DFT results

HSEsol gives Ga<sub>6</sub>PdLa [P4/mmm] a calculated energy gap of 0.00 eV.

HSE predicts that Cd6Zn2SSe7 [P3m1] (+3% biaxial strain in the (0001) plane) has a calculated minimum direct band gap of 1.618 eV, a strain-induced change in total energy of 13.23 meV atom⁻¹ and an average of the two in-plane principal stresses (tension taken as positive) of 2.528 GPa.

r²SCAN predicts that HgCdBeS<sub>3</sub> [Cm] has an average volume per atom of 21.3 Å^3/atom.

mTASK predicts that SnMg<sub>3</sub>O [Pm-3m] (remark: doubtful: the gap is so narrow that the bands may be crossed or inverted) has a calculated energy gap of 0.11 eV.